Calculated properties

## HF-mediated Al–Sb bond scission in the AlSb model cluster AlCl2(H2O)-SbH2 in water, 3 further explicit waters, etchant at 1 mol/L, a path on which the metal first binds the new group
ωB97M-V/SMD//B3LYP-D4 results
remark: this method missed its lab check; the metal has fewer neighbors than in many solids, so may react far more easily than its film; the metal may hold too few waters; ωB97M-V's barriers on metals are below measured ones
gas-phase electronic part of the Gibbs energy barrier at 25 °C: 61.6 kJ/mol
continuum solvation part of the Gibbs energy barrier at 25 °C: -18.7 kJ/mol
zero-point part of the Gibbs energy barrier at 25 °C: -9.4 kJ/mol
thermal enthalpy part of the Gibbs energy barrier at 25 °C: -2.7 kJ/mol
entropic (-TΔS) part of the Gibbs energy barrier at 25 °C: 8.7 kJ/mol

## Si–Si oxidation reaction between the ClO⁻ anion and the Si(SiH3)3–SiH3 molecular cluster model of silicon in water, 3 further explicit waters, etchant at 1 mol/L, multistep oxidation
ωB97M-V/SMD//B3LYP-D4 results
remark: this method missed its lab check; only the oxidant's O transfer was searched, and its Cl transfer may be much faster
gas-phase electronic part of the Gibbs energy barrier at 25 °C: -76.1 kJ/mol
continuum solvation part of the Gibbs energy barrier at 25 °C: 58.6 kJ/mol
zero-point part of the Gibbs energy barrier at 25 °C: 10.6 kJ/mol
thermal enthalpy part of the Gibbs energy barrier at 25 °C: -2.9 kJ/mol
entropic (-TΔS) part of the Gibbs energy barrier at 25 °C: 63.5 kJ/mol

## the aqueous cleavage of the Si-N bond of SiF3-N(CH3)SiH3 (a cluster model of SiCN) by HF2⁻, 3 further explicit waters, etchant at 1 mol/L, associative path
ωB97M-V/SMD//B3LYP-D4 results
remark: this method missed its lab check; ωB97M-V's Si-N barriers are far below those from measured etch rates
gas-phase electronic part of the Gibbs energy barrier at 25 °C: -75.3 kJ/mol
continuum solvation part of the Gibbs energy barrier at 25 °C: 45.8 kJ/mol
zero-point part of the Gibbs energy barrier at 25 °C: 6.4 kJ/mol
thermal enthalpy part of the Gibbs energy barrier at 25 °C: 2.0 kJ/mol
entropic (-TΔS) part of the Gibbs energy barrier at 25 °C: 49.2 kJ/mol

## Si-H oxidation at an edge SiH-H site of an H-terminated Si₁₀ cluster model of Si(100), by aqueous H2O2/NH3, 3 further explicit waters, etchant at 1 mol/L, its parts already together, multistep oxidation
ωB97M-V/SMD//B3LYP-D4 results
remark: this method missed its lab check; probably too high, as this functional overestimates saddles with a long O-O bond
gas-phase electronic part of the Gibbs energy barrier at 25 °C: 54.4 kJ/mol
continuum solvation part of the Gibbs energy barrier at 25 °C: -6.7 kJ/mol
zero-point part of the Gibbs energy barrier at 25 °C: 3.1 kJ/mol
thermal enthalpy part of the Gibbs energy barrier at 25 °C: 0.7 kJ/mol
entropic (-TΔS) part of the Gibbs energy barrier at 25 °C: 57.4 kJ/mol

## Si–O bond cleavage in SiF3-OZr(OH)3 (zirconium silicate cluster model) by HF with H3O⁺ in aqueous solution, 3 further explicit waters, etchant at 1 mol/L, its parts already together, associative path
ωB97M-V/SMD//B3LYP-D4 results
remark: this method missed its lab check; the metal has fewer neighbors than in many solids, so may react far more easily than its film; the metal may hold too few waters; forms with a further bridge, which can be much lower, were left out
gas-phase electronic part of the Gibbs energy barrier at 25 °C: 87.6 kJ/mol
continuum solvation part of the Gibbs energy barrier at 25 °C: -49.3 kJ/mol
zero-point part of the Gibbs energy barrier at 25 °C: -2.5 kJ/mol
thermal enthalpy part of the Gibbs energy barrier at 25 °C: -1.3 kJ/mol
entropic (-TΔS) part of the Gibbs energy barrier at 25 °C: 2.1 kJ/mol

## the aqueous cleavage of the Si-O bond of Si(OH)-O at a bridgehead of the cage Si(OSiH2O)3SiH (a cluster model of SiO2) by water (helped by H3PO4), 3 further explicit waters, etchant at 1 mol/L, associative path
ωB97M-V/SMD//B3LYP-D4 results
remark: this method missed its lab check
gas-phase electronic part of the Gibbs energy barrier at 25 °C: -36.6 kJ/mol
continuum solvation part of the Gibbs energy barrier at 25 °C: 52.3 kJ/mol
zero-point part of the Gibbs energy barrier at 25 °C: 3.7 kJ/mol
thermal enthalpy part of the Gibbs energy barrier at 25 °C: -6.0 kJ/mol
entropic (-TΔS) part of the Gibbs energy barrier at 25 °C: 74.7 kJ/mol

## oxidation of the Si–Ge bond in SiGe (modeled by the cluster Si(GeH3)2(OH)-GeH3) by H2O2 combined with HF in aqueous solution, 3 further explicit waters, etchant at 1 mol/L, its parts already together, multistep oxidation
ωB97M-V/SMD//B3LYP-D4 results
remark: this method missed its lab check; a structure keeps a stray imaginary mode; ωB97M-V's barriers for Ge and SiGe are far above those from measured etch rates
gas-phase electronic part of the Gibbs energy barrier at 25 °C: 34.5 kJ/mol
continuum solvation part of the Gibbs energy barrier at 25 °C: 12.0 kJ/mol
zero-point part of the Gibbs energy barrier at 25 °C: -5.3 kJ/mol
thermal enthalpy part of the Gibbs energy barrier at 25 °C: 2.0 kJ/mol
entropic (-TΔS) part of the Gibbs energy barrier at 25 °C: 49.9 kJ/mol

## aqueous cleavage of the Si-O bond of Si(OSiH3)2(O⁻)-OSiH3 (a cluster model of SiO2 in an alkali) by HF, 3 further explicit waters, etchant at 1 mol/L, associative path
ωB97M-V/SMD//B3LYP-D4 results
remark: this method missed its lab check
gas-phase electronic part of the Gibbs energy barrier at 25 °C: 9.4 kJ/mol
continuum solvation part of the Gibbs energy barrier at 25 °C: 36.2 kJ/mol
zero-point part of the Gibbs energy barrier at 25 °C: -0.3 kJ/mol
thermal enthalpy part of the Gibbs energy barrier at 25 °C: -3.7 kJ/mol
entropic (-TΔS) part of the Gibbs energy barrier at 25 °C: 8.5 kJ/mol

## W–O bond cleavage in WO2(OH)-OWO2OH (a cluster model of WO3) by HF2⁻ in aqueous solution, 2 further explicit waters, etchant at 1 mol/L, a path on which the metal first binds the new group
ωB97M-V/SMD//B3LYP-D4 results
remark: this method missed its lab check; rough, as its top isn't a saddle; the metal has fewer neighbors than in many solids, so may react far more easily than its film; the metal may hold too few waters; ωB97M-V's barriers on metals are below measured ones; forms with a further bridge, which can be much lower, were left out
gas-phase electronic part of the Gibbs energy barrier at 25 °C: -0.1 kJ/mol
continuum solvation part of the Gibbs energy barrier at 25 °C: 49.0 kJ/mol
zero-point part of the Gibbs energy barrier at 25 °C: -7.5 kJ/mol
thermal enthalpy part of the Gibbs energy barrier at 25 °C: 0.0 kJ/mol
entropic (-TΔS) part of the Gibbs energy barrier at 25 °C: -3.1 kJ/mol

## Sn-O bond breaking by H2O2(aq), without O-O scission, in SnO2 modeled as a Sn(OH)F2-OSn(OH)3 cluster, 3 further explicit waters, etchant at 1 mol/L, a path on which the metal first binds the new group
ωB97M-V/SMD//B3LYP-D4 results
remark: this method missed its lab check; rough, as its top isn't a saddle; the metal has fewer neighbors than in many solids, so may react far more easily than its film; the metal may hold too few waters; ωB97M-V's barriers on metals are below measured ones; forms with a further bridge, which can be much lower, were left out
gas-phase electronic part of the Gibbs energy barrier at 25 °C: 110.5 kJ/mol
continuum solvation part of the Gibbs energy barrier at 25 °C: -56.5 kJ/mol
zero-point part of the Gibbs energy barrier at 25 °C: 4.2 kJ/mol
thermal enthalpy part of the Gibbs energy barrier at 25 °C: -1.1 kJ/mol
entropic (-TΔS) part of the Gibbs energy barrier at 25 °C: 1.6 kJ/mol